Calculations on Zr4RhIr (space group I422, #97) with r2SCAN (remark: metallic, and in good metals electrons carry most of the heat) yield a ratio of bulk to shear moduli (K/G) of 5.60, a P-wave velocity VP of 4.23 km/s, a transverse wave speed cT of 1.61 km/s, an average sound speed v_avg of 1.82 km/s, a T_Debye of 199 K and a minimum phonon thermal conductivity of 0.56 W/m-K.
With r2SCAN, we obtain for SrPt3In2 (space group P6/mmm) an E_form of -0.76 eV/atom.
With HSE06, we obtain for Rb2HfBr4F2 (space group C2/m) a calculated Eg^dir of 4.55 eV, a calculated energy gap including spin-orbit interaction of 4.41 eV and a calculated spin-orbit-corrected direct band-gap energy of 4.53 eV.
With r2SCAN, we obtain for NbWAl6 (space group P4/mmm, #123) a real part ε1 of the complex permittivity for 633 nm light of 22 and an imaginary part of the dielectric function at 633 nm of 25.
Calculations on InI2 (space group Pnna) with r2SCAN+rVV10 yield a c-axis hole mass mh,c of 0.90 m0, an effective hole mass parallel to a of 2.4 m0 and a hole eff. mass (b direction) of 8.9 m0.
Calculations on KSrGeCl5 (space group C2/c) with r2SCAN+rVV10 yield a magnitude of e²qQ/h at the Sr site of 46.0 MHz, a frequency of the uppermost Sr NQR line of 7.25 MHz, an electric field gradient (EFG) Vzz at germanium nuclei of -7.20 ×10²¹ V/m², a germanium electric field gradient (EFG) asymmetry parameter of 0.30, a magnitude of e²qQ/h at the Ge site of 34.1 MHz and a frequency of the uppermost Ge NQR line of 5.65 MHz.
Calculations on RbCu2ICl2 (space group P2_1/m, #11) with HSE06 yield a calculated band gap of 3.53 eV.
Calculations on Hf3Zr3FeBi2 (space group P-62m, #189) with r2SCAN yield a C11 of 190 GPa, a C12 of 86.4 GPa, a C13 of 75.7 GPa, a C33 of 153 GPa and a C44 of 80.7 GPa.